Simulation summary

crystal & symmetry & system & theory & remark & result \\
\hline
clean (110) surface of RuAl & - & Cl atom (bonded to Sn, and to Ru of the surface; Cl-Sn 2.78 Å, Cl-surface Ru 2.40 Å) of intact adsorbed SnCl4, areal coverage of 1.00 per square nanometer & r2SCAN ΔSCF on r2SCAN+rVV10 geometries & not checked against measurements; partly dissociated, with a bond stretched by over 18%; at best metastable, as a reacted form is lower & Cl 2p3/2 binding energy shift relative to Cl bonded to Sn in gas-phase SnCl₄ (work function of the adsorbate-free surface added) -3.94 eV; Cl 2p3/2 binding-energy shift excluding final-state relaxation, relative to Cl bound to Sn in gaseous SnCl₄ and aligned to the vacuum level by adding the adsorbate-free work function -1.15 eV; final-state component ΔE_final of the Cl 2p3/2 shift from Cl bonded to Sn in SnCl₄ gas, after addition of the work function of the surface without adsorbate -2.79 eV \\
COS(ads) on a-HfO₂, OH site density 6.7 /nm² & - & molecularly adsorbed at 0.84 per nm² & rev-vdW-DF2//r2SCAN+rVV10 & not checked against measurements; one small patch, and a learned potential made the glass & adsorption energy (negative if bound) -0.42 eV \\
reaction Ru(cyclo[CCHCHCHCH])* → Ru* + cyclo[CCHCHCHCH]* on Ru/Si-terminated CsCl-type RuSi(110) & - & - & r2SCAN+rVV10//rev-vdW-DF2 & the same calculation in rev-vdW-DF2 missed its lab check; no saddle, and the path may rise further & Ea along the proposed path (from the adsorbed reactant) 1.79 eV \\
amorphous In-Ga oxide (In:Ga = 1:1) & - & In atom (bonded to 6 O at 2.13 to 2.42 Å), defect-free, quenched sample 3 & r2SCAN with semicore states & such values missed their lab check, which had only other elements; a learned potential made the glass & nuclear quadrupole interaction constant C_Q(¹¹⁵In) 162 MHz \\
antiperovskite La₃InN & Pm3̄m & r2SCAN lattice parameters and atomic positions & r2SCAN+SOC + Boltzmann transport with a constant mean free path & the same calculation in r2SCAN missed its lab check; without dispersion, so weakly bound layers or chains may lie too far apart & 295 K Hall concentration (unsigned, from the mean Hall coefficient) 2.18 ×10²² cm⁻³; Hall mobility per nm of mean free path at 295 K 1.15 cm2/V·s \\
Ru & P6₃/mmc & randomly distributed C interstitials, 6.2 defects per 100 lattice sites, static lattice, directionally averaged & LDA + Kubo-Greenwood on PBEsol geometries & not checked against measurements & ρ0 22.5 micro-ohm cm; specific residual resistivity of the defects ρ0/c 3.6 μΩ cm per % of sites \\
amorphous InGaZnO4 of low density (4.75 g/cm³) & - & O atom (bonded to 2 In, 1 Ga and 1 Zn at 1.91 to 2.39 Å), defect-free, quenched sample 5 & HSE06 on r2SCAN geometries & such values missed their lab check; a learned potential made the glass & C_Q (e²qQ/h) of ¹⁷O -2.86 MHz \\
Al₃Lu & Pm3̄m & Alᵢ, most stable open-site configuration found, dumbbells excluded & PBEsol + dilute-defect thermodynamics with r2SCAN vibrations & not checked against measurements & log10 of the equilibrium defect concentration per lattice site at 400 °C in the stoichiometric crystal -13.4; log₁₀ of the thermal-equilibrium defect concentration per lattice site at 400 °C for an 0.2 at.% Al excess -11.3; log₁₀ of the thermal-equilibrium defect concentration per lattice site at 400 °C for an 0.2 at.% Lu excess -16.1 \\